Q: What does HSE06 on r2SCAN+rVV10 geometries give for a Pca2_1 ZrO2 (100) slab in vacuum (4 cation layers) (polar axis c, with 2 H2O taken up on each face per 26 Å² cell) (remark: not checked against measurements; sensitive to the arrangement of H; the k-mesh can miss a band edge)?
A: The ionisation energy (mean of both faces) is 7.20 eV, the electron affinity (mean of both faces) is 1.42 eV and the calculated band gap (counting any surface states) is 5.78 eV.

Task: estimate the HSE06 on r2SCAN+rVV10 geometries result for a substrate-free Hf0.5Zr0.5O2 film 6 cation layers thick, cut parallel to the (100) plane of the monoclinic P21/c crystal (Hf and Zr in alternate planes, at +1.5% biaxial strain, bare) (remark: not checked against measurements; the k-mesh can miss a band edge).
Answer: ionisation energy (mean of both faces) 8.26 eV, electron affinity (mean of both faces) 3.30 eV and calculated band gap (counting any surface states) 4.96 eV

Task: estimate the one-shot HSE06 on r2SCAN+rVV10 orbitals and geometries result for a substrate-free HfO2 film 6 cation layers thick, cut parallel to the (100) plane of the monoclinic P21/c crystal (with 2 × (O replaced by 2 F) on each face per 27 Å² cell) (remark: not checked against measurements; the k-mesh can miss a band edge).
Answer: ionisation energy (mean of both faces) 7.98 eV, electron affinity (mean of both faces) 2.26 eV and calculated band gap (counting any surface states) 5.71 eV